Computed values

| Formula | Space group | System | Functional | Remark | Result | measured |
|---|---|---|---|---|---|---|
| Al2NP | R3m | - | PET-MAD-S 1.6 (machine-learned potential) | - | incompressibility 121 GPa | - |
| Ge2SbAlSe5 | P3m1 | +1.6% isotropic strain within the (0001) plane | DFT-LDA | - | computed E_gap 0.4 eV | - |
| RuSi | F-43m | - | PET-OMat-S (machine-learned potential) | - | E_f 0.3 eV per atom | RuSi (phase not stated): formation enthalpy -15.9 kcal/mol (298 K) |
| CeMoSi | P4/nmm | - | r²SCAN+rVV10 | doubtful: it includes the strain energy of another functional's geometry | E_f -0.4 eV per atom | - |
| GeSi3C3Sn | Pm | - | MS2 | - | electronic density of states near the Fermi level (within about 0.2 eV) 0.178 states/eV per atom | - |
| Ag2In | Cm | -1.2% isotropic strain within the (001) plane | r²SCAN | - | cell volume per atom 19 Å³/atom | - |
| CdMg4O5 | I-4m2 | - | WC | - | computed E_gap 1.8 eV | - |
| KLuS2 | R-3m | at 1 GPa | GGA-PBE | - | lowest zone-center optical phonon frequency (negative if imaginary) 98.74 1/cm | - |